DFT results

The (10-11) surface of Ag4Cu (R-3m) (9.8 Å film) was studied in r²SCAN, where its D(E) averaged from about 0.2 eV below to about 0.2 eV above E_F equals 0.260 states/eV per atom. the Ta3NbC (110) surface (No. 12) (6.3 Å thin film) was studied in PBEsol, where its D(E) averaged from about 0.2 eV below to about 0.2 eV above E_F equals 0.844 states/eV per atom. Within MS-PBEl, the Sc2PtPd (110) surface (No. 225) (6.9 Å thin film) is found to have a D(E) averaged from about 0.2 eV below to about 0.2 eV above E_F of 0.728 states/eV per atom. Within vdW-DF3-opt2, the (101) surface of Mo2Pd3 (I4/mmm) (8.1 Å film) is found to have a D(E) averaged from about 0.2 eV below to about 0.2 eV above E_F of 1.092 states/eV per atom. Within rVV10, a two-dimensional crystal of Hf3SnSe6Te2 (No. 8) (2L) is found to have a D(E) averaged from about 0.2 eV below to about 0.2 eV above E_F of 0.272 states/eV per atom. Within r²SCAN, the Ca3Mg2Al7 (100) surface (No. 12) (13.8 Å thin film) is found to have a D(E) averaged from about 0.2 eV below to about 0.2 eV above E_F of 0.398 states/eV per atom. the RuPt (110) surface (No. 129) (5.7 Å thin film) was studied in r²SCAN+D3(BJ)-ATM (remark: doubtful), where its D(E) averaged from about 0.2 eV below to about 0.2 eV above E_F equals 1.014 states/eV per atom. Within r²SCAN, the (11-20) surface of BaZnGa (P63/mmc) (10.9 Å film) is found to have a D(E) averaged from about 0.2 eV below to about 0.2 eV above E_F of 0.873 states/eV per atom.